Simulation summary

Q: What does r²SCAN give for La on C's site in 4H-SiC in P63mc (4H polytype, hexagonal (h) C site, charge +2, 1 unpaired electron, La relaxed off the site)?
A: The distance from La to Si (the 4th nearest Si among the neighbors of La and of its starting site) is 2.72 Å, the stretching force constant between La and Si (the 4th nearest Si among the neighbors of La and of its starting site) is 10.1 eV/Å², the distance from La to C (the 3rd to 4th nearest C among the neighbors of La and of its starting site) is 2.74 Å and the stretching force constant between La and C (the 3rd to 4th nearest C among the neighbors of La and of its starting site) is 1.5 eV/Å².